With LDA, we obtain for CdSnS3 (space group R3m) (remark: doubtful: it includes the strain energy of another functional's geometry) a ΔE_f of -0.4 eV atom⁻¹.